DFT results

[r²SCAN] Zr3AlN (Cmcm), neutral Al on the Zr site (15-fold site), supercell of 30 atoms: density of states within about 0.4 eV of the Fermi level = 0.532 states/eV per atom
[GGA-PBEsol] LiPtF6 (R-3), Ge substituting for Pt, 1 in 4 (remark: doubtful): density of states within about 0.4 eV of the Fermi level = 0.590 states/eV per atom
[GGA-PBE] TaMoC2 (P-6m2), Nb atom occupying a Ta lattice site, 25% Nb-doped: density of states within about 0.4 eV of the Fermi level = 0.507 states/eV per atom
[GGA-PBEsol] YBa2Cu3O7 (Pmmm), In substituting for Cu (5-fold site), 8.33% In: density of states within about 0.4 eV of the Fermi level = 0.239 states/eV per atom
[GGA-PBE] Si6C5Ge (Cm), neutral Cu at an interstitial site, supercell of 24 atoms: density of states within about 0.4 eV of the Fermi level = 0.123 states/eV per atom
[r²SCAN] PtPd3Ni2Si3 (Amm2), neutral Si-on-Ni antisite, 36-atom cell: density of states within about 0.4 eV of the Fermi level = 0.224 states/eV per atom
[MS2] W3VS4Se4 (P-6m2): density of states within about 0.4 eV of the Fermi level = 0.177 states/eV per atom, spin polarisation near the Fermi level = -29.60 %, largest spin moment on one atom = 0.810 μB
[GGA-PBE] B1 CdTe (remark: doubtful): density of states within about 0.4 eV of the Fermi level = 0.343 states/eV per atom